DFT results

formula, space group, theory, lattice parameter a [Å], cell parameter along the c axis [Å], measured
Tl (thallium metal), No. 194, HSE06+D3, 3.450, 5.375, "a = 3.457, c = 5.525 Å (hcp, 291 K, 99.995% pure)"